First-principles data

HSEsol gives V2Pd5Au [I4/mmm] (remark: not the ground state; doubtful: it includes the strain energy of another functional's geometry) an energy of mixing from VPd3 and VAu3 in the Pm-3m structure of -52.91 meV/atom.